HSE06 predicts that the (100) surface of BaCu2GaS4 (I-42m) (9.5 Å film) has a calculated energy gap of 0.00 eV. HSE06 gives Ni substituting for Ca (NiCa) in CaAl2O4 (P2_1/m, monoclinic) (1 in 4) a substitutional energy of 4.65 eV. HSE06 gives a neutral Al vacancy (site 3 of 3) in GaAlO3 (Cm) (30-atom cell) a mean radial shift ⟨Δr⟩ of the defect's first neighbours (negative if inward) of 0.059 Å and a max. displacement of host atoms of 0.255 Å. r2SCAN predicts that La4Se3S5 (P1, triclinic) has a formation energy from the elements of -2.11 eV atom⁻¹. HISS predicts that a neutral vacancy on the O sublattice (v(O)) (next to 1 Nb and 1 W) in VNbW2O10 (P4mm, tetragonal) (28-atom cell) has a calculated HOMO-LUMO gap of 1.165 eV, a net spin magnetic moment per cell of 2 μ_B and a maximum site-projected spin moment of 0.778 μ_B. PBEsol predicts that Cd substituting for Zn in MnZnTi2O6 (R3) (1 in 4) has a calculated largest gap near EF of 0.980 eV and a calculated HOMO-LUMO gap of 0.980 eV. r2SCAN predicts that a (010) slab of NiAuZn3 (P2_1/m, monoclinic) (3.7 Å film) has a calculated energy gap of 0.00 eV. HSE06 gives neutral C in an interstitial position (C(i)) in Hf2InN (P6_3/mmc, hexagonal) (32-atom cell, from the pure elements) (remark: doubtful: it includes the strain energy of another functional's geometry) a defect formation energy of 1.71 eV.